Simulation summary

Compound, Symmetry, Case, Theory, Remark, Result
amorphous HfO2 with 6.7 OH per 100 Å² of surface, -, "reaction [C6H5N]H* + Hf(NMe2)4 → [C6H5N]Hf(NMe2)3* + HNMe2 (Hf(NMe2)4 = tetrakis(dimethylamido)hafnium) at a full inhibitor layer of aniline (bound by aniline + OH* → C6H6N* + H2O; 4.2 per nm²), surface cell area 1.19 nm², p = 10 Pa", transition-state theory on ωB97M-V//r2SCAN+rVV10, not checked against measurements; a higher saddle may lie on the way; an unconfirmed saddle; one patch of a glass that a learned potential made; with estimated vibrations, "Arrhenius activation energy E_a with the adsorbed state as initial state, T = 250 °C 1.72 eV; log10[k(250 °C)/s⁻¹] for the adsorbed precursor state reacting -7.5; log10 of the reaction probability at 250 °C -19.8"
gaseous LaCl3(PH3), -, name: trichloro(phosphine)lanthanum, ωB97X-D3(BJ), -, net Hirshfeld charge on the La atom 0.76 e; Hirshfeld (stockholder) charge of each Cl atom -0.34 e; Hirshfeld partial charge on the phosphine ligand 0.27 e
"reaction intermediate (MoOCl4 + BCl3 → Mo(BCl2O)Cl5, addition, gas phase)", -, "spin multiplicity 1, containing both the breaking and the forming bonds", PBE0-D3(BJ)//ωB97X-D3(BJ), not checked against measurements, enthalpy relative to the separated reactants at 298 K 24.9 kJ/mol
4H-CSi, -, "titanium interstitial defect, 4H polytype, charge +2, spin 1, about C3v symmetry, nucleus: Si with 4 C at 1.78 to 2.05 Å and 1 Ti at 2.22 Å, 2.22 Å from the atom with the most spin, mean of 3 alike", r2SCAN on HSE06 geometries, the isotropic part lacks core polarization, ²⁹Si isotropic hyperfine coupling constant -2.43 MHz; anisotropic ²⁹Si hyperfine constant b (A∥ = a + 2b) -3.63 MHz
RuO2 adsorbed on Ru(10-15), -, -, detailed balance with unit sticking on RPBE//rev-vdW-DF2, the same calculation in rev-vdW-DF2 missed its lab check on binding energies, log10(k_des/s⁻¹) at 200 °C -36.5; log10(k_des/s⁻¹) at 300 °C -27.1; log10(k_des/s⁻¹) at 400 °C -20.5
zinc-blende AsGa, F-43m, "copper substitutional on gallium, charge state -2", HSE06, -, nearest-neighbor Cu–As distance (4 As atoms) 2.37 Å; radial force constant k_r between Cu and each of its 4 nearest As neighbours 4.3 eV/Å²
Ge-I, -, "silicon–nitrogen complex (Si(Ge)–N(Ge)), at the measured lattice, charge 0, Cs symmetry, local vibrational mode: the 4th highest of 5", r2SCAN, -, isotopic shift in harmonic frequency on replacing the defect's ¹⁴N with ¹⁵N -0.8 cm-1; change in harmonic wavenumber when the defect's silicon-28 atom is replaced by silicon-30 -8.0 cm-1
planar-constrained hexagonal h-AlN with 16.7% of the cations replaced by Sc, -, "wz (0001) in-plane lattice, ε_∥ = +2%, 1 SQS, Al40Sc8N48", r2SCAN, not checked against measurements, a-axis length 3.247 Å; cell parameter c 4.363 Å
"In-Ga-Zn oxide (amorphous, 3:1:1 metal atomic ratio)", -, "H atom (neighbours Zn at 1.70 Å (which has 3 O), In at 1.88 Å (5 O); nearest O at 2.49 and 2.52 Å) at interstitial H (charge -1; as H on metal; nearest metals Zn at 1.7 Å, In at 1.9 Å, Zn at 2.3 Å, In at 2.7 Å and In at 3.3 Å)", LAK on r2SCAN geometries, "such values missed their lab check, which had only other elements; a learned potential made the glass; usually not the lowest form at this charge; includes a lasting rearrangement of the glass", quadrupolar coupling C_Q(²H) 0.057 MHz; EFG asymmetry parameter η 0.41
"In-Ga-Zn oxide (amorphous, 4:2:3 metal atomic ratio)", -, "Zn atom (neighbours O at 1.94, 1.96, 1.97 and 1.99 Å; nearest metal In at 3.07 Å; 2.01 Å from the defect) at an O vacancy (charge +2; the missing O was bonded to 1 Ga and 2 Zn; nearest metals Zn at 2.0 Å, Ga at 2.1 Å, Zn at 2.3 Å, In at 3.5 Å and Ga at 3.6 Å)", LAK on r2SCAN geometries, such values missed their lab check; a learned potential made the glass, QCC C_Q for Zn-67 17.8 MHz; EFG asymmetry parameter η 0.40
aqueous cleavage of the Sn-O bond of Sn(CH3)(OH)2-OSn(OH)2CH3 (a cluster model of a tin-oxo resist) by H2PO4⁻, -, "3 extra explicit H2O, [etchant] = 1 M, incoming ligand coordinates to the metal first", PBE0-D3(BJ)/SMD//B3LYP-D4, "this method missed its lab check; includes the metal's uptake of water; the metal may hold too few waters; forms with a further bridge, which can be much lower, were left out", "ΔG of the reactant complex vs. separated reactants (25 °C) -17.5 kJ/mol; free energy of intermediate 1 (bond not yet cleaved, new ligand other than water bound to the metal) at 25 °C with respect to the separated reactants -40.4 kJ/mol; ΔG(IM2) relative to isolated reactants (bond unbroken, new metal-bound group other than H₂O, T = 25 °C) -26.0 kJ/mol; ΔG(separated reactants → Sn-O cleavage TS3) at 25 °C -8.6 kJ/mol; Gibbs free energy of the product complex relative to the separated reactants at 25 °C -16.7 kJ/mol"
β-Si3N4(0001) with 6.0 NH2 and 6.0 NH per nm², -, "reaction N-HfCl2(NH2)* + NH3 → N-HfCl(NH2)2* + HCl (co-reactant's ligand exchange; following N-H* + HfCl4 → N-HfCl3* + HCl and then N-HfCl3* + NH3 → N-HfCl2(NH2)* + HCl; the grafted Hf is bonded to one N and three NH2 of the surface), 1.50 nm² cell", rev-vdW-DF2//r2SCAN+rVV10, r2SCAN+rVV10 missed its lab check on barriers, "forward barrier from an intermediate state 1.13 eV; transition state energy with respect to the isolated reactants 0.48 eV; reverse barrier from the adsorbed products 0.89 eV; maximum uphill energy along the full pathway through desorption, from any state to any later one 1.91 eV"
reaction C2H2* + O* → CHC* + OH* on the Co(0001) surface, -, -, rev-vdW-DF2, this method missed its lab check, activation energy relative to the separately adsorbed reactants 1.45 eV
bare Cu(111), -, "reaction C5H9O2* + H2O → tBuCOOH + OH* at a full inhibitor layer of pivalic acid (bound by tBuCOOH → C5H9O2* + ½ H2; 3.4 per nm²), 1.48 nm² cell", optB88-vdW//r2SCAN+rVV10, r2SCAN+rVV10 missed its lab check on layers' densities and losses, adsorbed-product state energy with respect to the isolated reactants -0.31 eV; ΔE_rxn (separated reactants → separated products) 0.77 eV; desorption energy of the gaseous by-product 1.07 eV
O segregated to the coincidence interface between Mo(110) and Ti(0001), -, "interfacial solute density of one atom per 1.05 nm², 15:14 surface cells in coincidence at 0.4°, titanium layer strained by 1.4% and -0.6%", PBEsol, "the same calculation in r2SCAN missed its lab check; an idealized interface, with no sites tried inside the Ti; the partner has distorted; a lower, rearranged form isn't counted", "ΔW_sep per solute atom (Rice-Wang), solute on the Ti fracture surface, negative for embrittlement -1.20 eV"
monoclinic O2Zr, P21/c, "nitrogen interstitial defect, charge +2, C1 symmetry, atom: the defect's N, with 2 O and 3 Zr as neighbours", r2SCAN, -, "maximum eigenvalue of the atom's 3×3 on-site Hessian block (all other atoms frozen) 42.8 eV/Å²; on-site force constant along the intermediate principal axis (all other atoms fixed) 29.4 eV/Å²; on-site IFC (softest axis, other atoms fixed) 4.30 eV/Å²"
W, Im-3m, "freestanding 1.01-nm-diameter nanowire oriented along the [100] direction, 16-atom repeat unit, axial transport at 300 K", PBEsol + non-self-consistent spin-orbit coupling on rescaled r2SCAN geometries, not checked against measurements, conductance in the ballistic limit (Fermi energy shifted by -0.2 eV) 7.66 G₀; conductance in the ballistic limit (Fermi energy shifted by -0.1 eV) 8.69 G₀; conductance in the ballistic limit (Fermi energy shifted by +0.1 eV) 11.0 G₀; conductance in the ballistic limit (Fermi energy shifted by +0.2 eV) 13.4 G₀
a-GaZnO (Ga:Zn = 1:5), -, "Ga atom (bonded to 4 O; 3.11 Å from the defect) at an O vacancy (charge +2; the missing O was bonded to 4 Zn; nearest metals Zn at 1.9 Å, Zn at 2.4 Å, Zn at 2.7 Å, Zn at 2.8 Å and Ga at 3.1 Å)", r2SCAN, such values missed their lab check; a learned potential made the glass; includes a lasting rearrangement of the glass, ⁷¹Ga C_Q -17.4 MHz; EFG asymmetry parameter η 0.51
"In-Ga-Zn oxide (amorphous, 3:2:1 metal atomic ratio)", -, "In atom (neighbours O at 2.12, 2.15, 2.21 and 2.28 Å; H at 1.73 Å; nearest metal In at 3.28 Å; 1.73 Å from the defect) at interstitial H (charge -1; as H on metal; nearest metals In at 1.7 Å, Zn at 2.8 Å, In at 3.1 Å, Ga at 3.2 Å and Ga at 3.2 Å)", HSE06 ΔSCF on r2SCAN geometries, "not checked against measurements; a learned potential made the glass; usually not the lowest form at this charge; without the cell's charged background, about 0.2 eV higher per unit of positive charge", indium 3d core-level binding energy minus its mean value in the film without defects -0.52 eV
cubic In2O3, -, "cobalt substitutional on indium, charge 0, spin 2, on the In site with 6 O at a mean 2.18 Å, about S6 symmetry, nucleus: In with 6 O at 2.13 to 2.24 Å, 3.81 Å from the atom with the most spin, mean of 6 alike", r2SCAN on HSE06 geometries, the isotropic part lacks core polarization, "Fermi contact hyperfine parameter a of ¹¹⁵In -1.44 MHz; axial component of the ¹¹⁵In hyperfine tensor, (A∥ − a_iso)/2 0.75 MHz"
"antipolar o-Hf0.5Zr0.5O2 (010) film (Pbca, freestanding, 6 cation layers thick)", -, "bare slab biaxially strained by -1.5%, Hf and Zr on alternating cation planes, indices based on a 10.0 × 5.2 × 5.1 Å unit cell", r2SCAN+rVV10, this method missed its lab check, interlayer relaxation between cation layers 1 and 2 relative to the bulk (numbered from the surface with the higher vacuum level) -1.6 %; interlayer relaxation between cation layers 2 and 3 relative to the bulk (numbered from the surface with the higher vacuum level) 0.7 %; interlayer relaxation between cation layers 3 and 4 relative to the bulk (numbered from the surface with the higher vacuum level) -0.2 %; interlayer relaxation between cation layers 4 and 5 relative to the bulk (numbered from the surface with the higher vacuum level) 0.6 %; interlayer relaxation between cation layers 5 and 6 relative to the bulk (numbered from the surface with the higher vacuum level) -1.9 %
YPdZn, Pnma, "r2SCAN structure, axes b < a < c", HSE06, -, "ρ₀λ product along a (constant mean free path approximation) 16.0 ×10⁻¹⁶ Ω m²; (ρ₀λ)_b, constant mean free path 10.2 ×10⁻¹⁶ Ω m²; (ρ₀λ)_c, constant mean free path 38.7 ×10⁻¹⁶ Ω m²; resistivity scaling figure of merit ρλ (constant-λ approximation, from orientation-averaged σ) 16.1 ×10⁻¹⁶ Ω m²"
"In-Ga-Zn oxide (amorphous, 1:1:2 metal atomic ratio)", -, "O atom (bonded to 1 In, 1 Ga and 1 Zn; 2.80 Å from the defect) at an O vacancy holding two H (charge +2; as one H on metal and a hydroxyl; the missing O was bonded to 2 In and 2 Zn; nearest metals Zn at 1.8 Å, In at 2.1 Å, In at 2.4 Å, Zn at 3.0 Å and Ga at 3.4 Å)", r2SCAN, such values missed their lab check; a learned potential made the glass, ¹⁷O NMR quadrupolar coupling parameter C_Q 4.35 MHz; EFG asymmetry parameter η 0.31
CNH(a) → NH(a) + C(a) on a tetragonal WSi2(112) slab terminated by Si, -, -, optB88-vdW//rev-vdW-DF2, not checked against measurements; the surface itself rearranges, ΔE_rxn (species adsorbed separately) -0.43 eV
C54 Si2Ti, Fddd, tungsten substitutional on titanium, r2SCAN, not checked against measurements, "V_rel -3.1 Å3; slope of the defect formation energy versus biaxial strain in the (001) plane (tensile positive) 44 meV/%; slope of defect formation energy vs. axial tensile strain, uniaxial stress in the [100] direction 20 meV/%"
gas-phase EI fragmentation pathway GeCl2(NH3) + e⁻ → GeCl(NH3) + Cl⁺ + 2e⁻, -, -, B2GP-PLYP-D3(BJ)//ωB97X-D3(BJ), not checked against measurements, 0 K thermochemical limit for the reaction 17.02 eV
interstitial O at the coincidence interface of C54 TiSi2(001) with Si-terminated 3C-SiC(111), -, "solute coverage of one atom per 0.59 nm², surface unit cells matched 3:7, relative rotation 10.7°, 1.6% and 1% strain on SiC, a < b < c setting", r2SCAN, "this method missed its lab check; an idealized interface, with no sites tried inside the SiC; includes a transfer of charge that parted faces wouldn't have", "Rice-Wang ΔW_sep per solute, solute retained on the cleaved SiC surface (< 0 embrittling) -0.20 eV; ΔW_sep (solute on the SiC fracture surface) -0.05 J/m2"
"In-Ga-Zn oxide (amorphous, 3:1:2 metal atomic ratio)", -, "O atom (neighbours In at 2.05 Å (which has 5 O), In at 2.08 Å (5 O), In at 2.20 Å (6 O); 2.98 Å from the defect) at an O vacancy (charge +2; the missing O was bonded to 1 In, 1 Ga and 2 Zn; nearest metals Zn at 2.0 Å, Zn at 2.3 Å, In at 2.6 Å, Ga at 2.6 Å and In at 3.3 Å)", r2SCAN, such values missed their lab check; a learned potential made the glass, ¹⁷O NMR quadrupolar coupling parameter C_Q -4.39 MHz; EFG asymmetry parameter η 0.81
GaP, F-43m, "Ca on Ga's site at the antiphase boundary on (110), after sliding sideways from the ideal structure, charge -1", r2SCAN (VASP), -, calcium Bader net charge at the nearest site to the fault plane 1.5 e; closest calcium–phosphorus contact at the position nearest the plane of the fault 2.800 Å; off-center displacement of Ca at the site closest to the fault plane 0.94 Å; Bader charge on Ca in the bulk-like region far from the fault 1.4 e; smallest calcium–phosphorus separation well away from the fault 2.654 Å; off-center displacement of Ca far from the fault 0.05 Å
"model ruthenium native oxide, disordered RuO2 on Ru(0001), OH density 3.8 per nm²", -, "inhibitor layer of butanethiol (bound by BuSH + OH* → C4H9S* + H2O), supercell area of 1.57 nm²", rev-vdW-DF2//r2SCAN+rVV10, r2SCAN+rVV10 missed its lab check on layers' densities and losses; its electronic state is in doubt; one patch of a glass that a learned potential made; sensitive to the site, "saturation density of molecules, until sites are exhausted or further molecules bind over 1.0 eV more weakly than the first 3.8 molecules per nm²"
"In-Ga-Zn oxide (amorphous, 2:1:1 metal atomic ratio)", -, "Zn atom (bonded to 4 O; 3.15 Å from the defect) at an O vacancy (charge 0; the missing O was bonded to 4 In; nearest metals In at 1.9 Å, In at 2.2 Å, In at 2.6 Å, In at 2.7 Å and Zn at 3.2 Å)", r2SCAN, not checked against measurements; a learned potential made the glass; with the core hole its sign may differ, "Zn 1s binding energy shift in the initial-state approximation, relative to the Zn mean in the pristine film 0.23 eV; initial-state zinc 1s core-electron binding energy minus that of the same atom without the defect 0.15 eV"
fourth intermediate in the aqueous cleavage of the Si-N bond of Si(NH2)2F-N(SiH3)2 (a cluster model of silicon nitride) by acid hydrolysis with H3O⁺, -, "3 further explicit waters, etchant at 1 mol/L, associative path; at this point: adduct", B3LYP-D4/C-PCM, -, interatomic distance r(Si-N) for the bond to the departing group 1.795 Å